Simulation summary

isolated neutral Si–Fe diatomic system, lowest electronic state found, classical scattering by the repulsive part of the potential, by centre-of-mass energy by scalar-relativistic r²SCAN (remark: not checked against measurements) → momentum-transfer cross section (at 100 eV) 2.87 Å², momentum-transfer cross section (at 300 eV) 1.74 Å², momentum-transfer cross section (at 1000 eV) 0.840 Å², momentum-transfer cross section (at 3000 eV) 0.383 Å²
an isolated pair of neutral Y and Hg atoms, lowest electronic state found, classical scattering by the repulsive part of the potential, by centre-of-mass energy by scalar-relativistic MP2 (remark: not checked against measurements; less sure, as one determinant describes the pair poorly) → momentum-transfer cross section (at 100 eV) 5.43 Å²